DFT results

- orthorhombic Mo5Cr3N8 (Pmm2), neutral interstitial boron atom, 32 atoms per supercell, pure elements as reference: PET-OMat-S (machine-learned potential) formation energy 3.42 eV
- cubic Ba2HfMoO6 (Fm-3m): r2SCAN meta-GGA a 8.244 Å
- monoclinic ordered ZnS0.5Se0.5 (Pm), neutral sulfur vacancy (site 2 of 4), 32 atoms/cell: r2SCAN meta-GGA calculated largest energy gap near the Fermi level 1.444 eV, calculated ε(lowest unoccupied) − ε(highest occupied) 1.444 eV
- monoclinic ordered Hg0.6Zn0.4Se0.4Te0.6 (Cm), neutral zinc vacancy (next to 2 Se and 2 Te), 30 atoms per supercell, pure elements as reference: HSE06 hybrid DFT (remark: doubtful: it includes the strain energy of another functional's geometry) formation energy 2.77 eV
- HfZrTi3N5 (I4mm), C substituting for N (next to 1 Hf, 4 Ti and 1 Zr), 20% C: r2SCAN meta-GGA a 3.108 Å, unit cell dimension c 22.17 Å, average distance from the impurity site to the 6 nearest atoms 2.215 Å, relative change in volume per atom 1.323 %
- monoclinic La2YIn3Te6 (C2/m), neutral indium vacancy (site 1 of 2), 36 atoms/cell: r2SCAN meta-GGA average displacement of first-nearest-neighbor atoms away from the defect site 0.044 Å, max. displacement of host atoms 0.069 Å
- trigonal In2Al2NP3 (P3m1), neutral nitrogen antisite on the phosphorus site (next to 4 Al), 32 atoms/cell: r2SCAN meta-GGA average displacement of first-nearest-neighbor atoms away from the defect site -0.317 Å, max. displacement of host atoms 0.370 Å
- CrTi2ZrN4 (R3m): HSE06 hybrid DFT calculated band gap Eg 0.00 eV
- orthorhombic Pd3S (Cmcm), (100) surface, film thickness 11.0 Å: HSE06 hybrid DFT WF 4.21 eV
- orthorhombic NaPd3Ge2 (Imma), substitutional copper on the palladium site (site 2 of 2), 1/18 substitution: r2SCAN meta-GGA electronic density of states near the Fermi level (within about 0.4 eV) 0.233 states/eV per atom
- Au2Cu3 (P4/m): HISS electronic density of states near the Fermi level (within about 0.4 eV) 0.207 states/eV per atom
- RbBS2, (11-20)-oriented slab, thickness ~8 Å, Cs replacing the outermost Rb atoms: vdW-DF-C09 EA 1.01 eV